[DFT-HSE06] Ge vacancy near the SiO2/Ge(001) interface, 7.7 Å on the Ge side of interface 1, site bonded to 4 Ge atoms (remark: one site in one model): integrated spin density in charge state -3 = 1 μB, shortest Ge–Ge internuclear distance across the vacancy with defect charge q = -3 = 3.09 Å, highest Hirshfeld atomic spin density, on Ge, q = -3 = 0.21 μB
[DFT-PBEsol] lone Ta atom adsorbed on W(110) with both in-plane lattice constants expanded by 3% (remark: the same calculation in r2SCAN+rVV10 missed its lab check on metal adatoms): E_ad, free-atom reference (negative for exothermic adsorption) = -8.200 eV
[DFT-r2SCAN] beta-trisilicon tetranitride [P63/m, #176], Hf_Si-O_N, -3 charge state, on the nitrogen site with 3 silicon neighbors between 1.73 and 1.74 Å: average net Bader charge of 2 silicon atoms at a distance of 2.2 Å from the defect centre = 1.83 e, atoms-in-molecules (AIM) charge of one silicon atom 2.4 Å from the defect's center = 3.08 e, average net Bader charge of 2 nitrogen atoms at a distance of 2.5 Å from the defect centre = -2.18 e, average net Bader charge of 2 nitrogen atoms at a distance of 2.8 Å from the defect centre = -2.31 e, atoms-in-molecules (AIM) charge of one nitrogen atom 3.0 Å from the defect's center = -2.21 e, atoms-in-molecules (AIM) charge of one nitrogen atom 3.2 Å from the defect's center = -2.30 e
[transition-state theory on r²SCAN+rVV10] Co monomer on Cu(111) with a quarter of the first-layer atoms replaced by Zr (remark: not checked against measurements; the adatom is metastable, as it's lower once it enters or rearranges the surface; a lower route may have been missed; functionals disagree on its spin; the added element's arrangement is assumed): adatom hop rate per path along the easy diffusion direction at 25 °C = 2600 s⁻¹, adatom hop rate per path along the easy diffusion direction at 100 °C = 180000 s⁻¹, adatom hop rate per path along the easy diffusion direction at 250 °C = 2.4e+07 s⁻¹, adatom hop rate per path along the easy diffusion direction at 400 °C = 3.6e+08 s⁻¹
[DFT-HSE06] an In dangling bond (backed by two As and two O) with added F near the interface of Al2O3 on In-terminated InAs(001), 1.0 Å into the InAs from interface 1, the upper cation-terminated (001) face of InAs against Al2O3 (remark: one site in one model; the passivant also bonds to other atoms): integrated spin density in charge state 0 = 0.00 μB, closest-neighbor bond length of the F atom, to Al, charge state 0 = 1.878 Å, atomic charge of F in the intrinsic atomic orbital basis, charge state 0 = -0.54 e
[DFT-HSE06] diamond cubic Si [Fd-3m], Zn on Si's site next to interstitial Cr, net spin 4 μB at charge 0 and 5 μB at charge -1 (remark: such energies were too low in their lab check): vertical photoluminescence energy for electron capture at charge 0 = 0.17 eV, E_abs for electron photoemission to the conduction band from q = -1 (vertical) = 0.35 eV, vertical transition energy for radiative hole capture, initial charge state -1 = 0.79 eV, vertical photoionization energy for hole emission from charge state 0 = 0.97 eV
[DFT-HSE06] AlGa3P4 [P-43m, #215], point defect Ni_Al, alloy with ordered site occupancies (remark: this method missed its lab check on levels): FWHM at 300 K of the luminescence from hole capture by a centre of charge -2 = 0.24 eV
[CCSD(T)//ωB97X-D3(BJ)] the gas-phase dissociation BMe2(OtBu) → BMe(OtBu) + CH3 (remark: not checked against measurements): bond strength (BDE, 0 K) = 4.23 eV